Simulation summary

formula & space group & system & functional & remark & CBM depth below vacuum [eV] \\
\hline
HfSn$_2$S$_3$Se$_3$ & - & neutral Sn-on-Se antisite (next to 2 Hf and 1 Sn) in a sheet, 27-atom cell & DFT-r2SCAN & doubtful & 5.35 \\
InGa$_2$As$_3$ (indium gallium arsenide) & C222$_1$ & (110) surface plane, 11.0 Å film & DFT-HSE06 & - & 3.49 \\